Computed values

At the BEEF-vdW on rev-vdW-DF2 geometries level, an ordered monolayer of the phosphonic acid C10H6F17O3P (R-PO(OH)2 → RPO3H* + ½ H2, R = 1H,1H,2H,2H-perfluorodecyl) on bare Pd(111) surface (2.54 molecules per square nanometre, with 1 in the computational cell) (remark: not checked against measurements; r2SCAN+rVV10's magnetism here may be an artefact) shows a φ (uncoated substrate) of 5.48 eV.
According to optB88-vdW on rev-vdW-DF2 geometries, an ordered monolayer of the carboxylic acid C7H5F9O2 (R-COOH → RCOO* + ½ H2, R = 1H,1H,2H,2H-perfluorohexyl) on bare Al(111) surface (2.42 molecules per square nanometre, with 1 in the computational cell) (remark: not checked against measurements; noisy by about 0.05 eV) has a φ (uncoated substrate) of 4.21 eV.
At the optB88-vdW on rev-vdW-DF2 geometries level, an ordered monolayer of the alcohol C10H5F17O (R-OH → RO* + ½ H2, R = 1H,1H,2H,2H-perfluorodecyl) on bare Pt(111) surface (3.75 molecules per square nanometre, with 1 in the computational cell) (remark: not checked against measurements; noisy by about 0.05 eV) shows a φ (uncoated substrate) of 6.00 eV.
At the optB88-vdW on rev-vdW-DF2 geometries level, an ordered monolayer of the carboxylic acid C3H6O2 (R-COOH → RCOO* + ½ H2, R = ethyl) on unfunctionalized RuAl(110) (5.32 molecules per square nanometre, with 2 in the computational cell) (remark: not checked against measurements; r2SCAN+rVV10's magnetism here may be an artefact; noisy by about 0.05 eV) shows a φ (uncoated substrate) of 4.92 eV.
According to optB88-vdW on rev-vdW-DF2 geometries, an ordered monolayer of the thiol C12H10S (R-SH → RS* + ½ H2, R = biphenyl-4-yl) on bare Ta(110) surface (3.72 molecules per square nanometre, with 2 in the computational cell) (remark: not checked against measurements; noisy by about 0.05 eV) has a φ (uncoated substrate) of 4.98 eV.
According to optB88-vdW on rev-vdW-DF2 geometries, an ordered monolayer of the amine C4H11N (R-NH2 → RNH2*, R = butyl) on bare ZrN(100) (3.18 molecules per nm², 1 per cell) (remark: not checked against measurements; noisy by about 0.05 eV) has a φ (uncoated substrate) of 2.70 eV.
At the r²SCAN+rVV10 on rev-vdW-DF2 geometries level, an ordered monolayer of the thiol C12H26S (R-SH → RS* + H*, R = dodecyl, H* on a surface anion) on unfunctionalized RuO$_2$(110) (3.4 molecules per square nanometre, with 2 in the computational cell) (remark: not checked against measurements; r2SCAN+rVV10's magnetism here may be an artefact) shows a φ (uncoated substrate) of 5.61 eV.
According to BEEF-vdW on rev-vdW-DF2 geometries, an ordered monolayer of the thiol C10H5F17S (R-SH → RS* + ½ H2, R = 1H,1H,2H,2H-perfluorodecyl) on bare Cu(110) surface (2.79 molecules per square nanometre, with 1 in the computational cell) (remark: not checked against measurements) has a φ (uncoated substrate) of 4.67 eV.
At the r²SCAN+rVV10 on rev-vdW-DF2 geometries level, an ordered monolayer of the carboxylic acid C19H38O2 (R-COOH → RCOO* + ½ H2, R = octadecyl) on uncoated W$_2$N(001) in the tetragonal β-Mo$_2$N structure type (5.46 molecules per square nanometre, with 1 in the computational cell) (remark: not checked against measurements) shows a φ (uncoated substrate) of 3.92 eV.
At the optB88-vdW on rev-vdW-DF2 geometries level, an ordered monolayer of the carboxylic acid C12H24O3 (R-COOH → RCOO* + ½ H2, R = 11-hydroxyundecyl) on unfunctionalized NiAl(110) (4.33 molecules per square nanometre, with 1 in the computational cell) (remark: not checked against measurements; noisy by about 0.05 eV) shows a φ (uncoated substrate) of 4.92 eV.
At the optB88-vdW on rev-vdW-DF2 geometries level, an ordered monolayer of the phosphonic acid C7H9O3P (R-PO(OH)2 → RPO3H* + ½ H2, R = benzyl) on bare Co(0001) surface (4.76 molecules per square nanometre, with 2 in the computational cell) (remark: not checked against measurements; noisy by about 0.05 eV) shows a φ (uncoated substrate) of 5.23 eV.
At the r²SCAN+rVV10 on rev-vdW-DF2 geometries level, an ordered monolayer of the amine C10H6F17N (R-NH2 → RNH2*, R = 1H,1H,2H,2H-perfluorodecyl) on bare θ-TaN(0001), ending in Ta (3.84 molecules per nm², 2 per cell) (remark: not checked against measurements) shows a φ (uncoated substrate) of 5.24 eV.